Simulation summary

(Zn, Ta) co-doped rutile TiO2 with 1 Zn and 2 Ta on Ti sites in 8 formula units, most stable configuration found, fully relaxed cell, orthorhombic Imm2, parent rutile axes with a ≤ b by r2SCAN+rVV10 (remark: this method missed its lab check; functionals disagree on whether it's polar; the cell is polar, so this may be a frozen ferroelectric's response; undoped rutile TiO2 comes out much too soft) => soft-mode frequency along the a axis 57 cm⁻¹, b-axis soft-mode frequency 57 cm⁻¹, soft-mode wavenumber along c 87 cm⁻¹, Δε_soft/ε_ion along a 0.48, fraction of the b-axis ionic permittivity due to the soft mode 0.48, soft-mode share of the c-axis lattice permittivity 0.10
one H2S molecule on free-standing monolayer h-BN with a triangular nine-atom hole (six B and three N) whose 9 rim atoms each carry one H, at the TS for diffusion through the layer by r2SCAN+rVV10 => vertical distance from the center of mass (COM) to the sheet's midplane 0.13 Å, in-plane separation between the molecular center of mass (COM) and the center of the defect 0.33 Å, acute angle between the line from the molecule's S to the mean of its H and the sheet's normal 76 degrees, atoms-in-molecules (AIM) net charge of the molecule 0.01 e, shortest distance from the molecule's H to the sheet's H 2.00 Å, minimum S(molecule)–H(membrane) separation 2.31 Å
[Ge(C2H3O2)(OH)3(H2O)](aq) + C2H4O2(aq) = [Ge(C2H3O2)(C2H4O2)(OH)3](aq) + H2O, ligand, in any protonation state: acetate by ωB97M-V/C-PCM//B3LYP-D4 with no outer waters (remark: not checked against measurements, and ωB97M-V/SMD's mean absolute error on binding constants is 8.1 log units) => logarithm of the equilibrium constant (log_10 K) at 25 °C 1.0
Pt_5 on clean GaN(10-10), most stable cluster geometry obtained, surface reaction not included by DFT (PBEsol) (remark: the same calculation in r2SCAN+rVV10 missed its lab check; a larger cell may hold a lower, longer shape; the program warned about an electronic state) => E_b = (E_slab + n E_atom − E_cluster/slab)/n 5.14 eV
anatase-type TiO2 with a clean exposed (101) plane, ordered monolayer of the alcohol C18H38O (R-OH → RO* + H*, R = octadecyl, H* on a surface anion), 2.58 molecules per square nanometre, with 1 in the computational cell by r2SCAN+rVV10 on rev-vdW-DF2 geometries (remark: this kind of calculation missed its lab check; such changes were mostly too negative; protons moved, so the layer isn't quite the equation's product) => work function shift ΔΦ on coating (vacuum-level step, excluding band bending) -1.34 eV
ZrO2 in the monoclinic P21/c phase with cation-site fractions of 6.25% Y and 6.25% Sc and a compensating O-site vacancy fraction of 3.12%, fully relaxed, single Zr28Y2Sc2O62 SQS by hybrid DFT (HSE06) (remark: not checked against measurements) => computed E_gap (counting any defect levels) 5.29 eV
reaction Ru(CH3NC(CH3)NCH2)(Me-amd)(CO)2* → Ru(Me-amd)(CO)2* + CH3NC(CH3)NCH2* on Ru/Si-terminated CsCl-type RuSi(110), Me-amd: N,N'-dimethylacetamidinate by r2SCAN+rVV10//rev-vdW-DF2 (remark: the same calculation in rev-vdW-DF2 missed its lab check) => activation energy from the adsorbed reactant 1.01 eV
H/AlN(0001), reaction CH3(g) + H* → CH4(g) (abstraction by a radical) at a surface Al atom, H coverage of 3/4 monolayer, surface supercell of 1.00 nm² by r2SCAN+rVV10 (remark: this method missed its lab check on barriers) => activation barrier from the adsorbed state 0.45 eV, ΔE_TS with reactants at infinite separation as reference -0.62 eV, energy barrier of the reverse surface reaction, from adsorbed products 0.93 eV, ΔE‡_overall, largest rise from any state to a subsequent one, desorption step included 0.59 eV